Simulation summary

LC-ωPBE gives a near-interface Ga dangling bond with three N back-bonds at SiO2 on both polar faces of GaN (0.7 Å into the GaN from interface 1, the Ga face, (0001), of GaN against SiO2, total charge 0, reaction: among the atoms of Ga• + H2S, a step that breaks Ga-O, Ga-O and S-H and forms Ga-H and Ga-S) (remark: one path at one site in one model; a more direct path may be much lower; the top is that of the reactants' approach, before the bond breaks; more than one step, with one saddle converged; not checked against measurements) an energy of the transition state with respect to the neutral dangling bond plus free H2S of 1.48 eV.